DFT results

vdW-DF3-opt2 predicts that a neutral vacancy on the Y sublattice (next to 2 Ni and 5 Pt) in NiPt2Y3 [P21/m, no. 11] (supercell of 24 atoms) has a DOS within ~0.4 eV of E_F of 0.630 states/eV per atom.
DFT-r2SCAN gives Ge2Bi2Se5 [Cm] a cell volume per atom of 28.2 Å^3/atom.